According to r2SCAN, an interstitial O2 molecule in amorphous In-Ga-Zn oxide (In:Ga:Zn = 5:1:3) (at a site beside a void where it rests at charge 0 as a triplet O2 molecule, with O bonded to no metal, and O bonded to In at 2.59 Å, Fermi level at the conduction band minimum, against O2 gas) (remark: a learned potential made the glass; not checked against measurements, and a related check on crystals missed; without dispersion; one site in one model; in a larger cell the conduction band may take its electrons) has a formation energy (charge -2) of 0.44 eV. According to r2SCAN+rVV10//rev-vdW-DF2, CH2NCH adsorption on Ni-terminated δ-Ni2Si(100), axes ordered b < a < c (remark: the same calculation in rev-vdW-DF2 missed its lab check) has a formation energy (against CH4(g), NH3(g) and H2(g)) of 3.25 eV. According to r2SCAN+rVV10//rev-vdW-DF2, Ta(HCl)(NH)Cl4 adsorbed on N-terminated ε-TaN(10-11) (remark: the same calculation in rev-vdW-DF2 missed its lab check) has a formation energy (against Ta(s), HCl(g), NH3(g) and H2(g)) of -7.64 eV. At the rev-vdW-DF2 level, C-precovered Rh(111) (4.0 C per nm²) with adsorbed NH (A = 1.01 nm²) (remark: this method missed its lab check on clean surfaces; the layer rearranges into a higher form than its reference, and a lower one may exist) shows a formation energy (against NH3(g) and H2(g)) of 0.08 eV and a change in adsorption energy from the clean surface (positive if weaker) of 0.33 eV.